First-principles data

We ran rigid-ion Morse (force field) on GeSi3O8 (P-4) (biaxial ε_∥ = +1.5%, (001) plane) (remark: doubtful) and found that its total energy per atom referenced to zero strain is 2.905 meV atom⁻¹ and its mean biaxial stress (tension positive) is 1.722 GPa.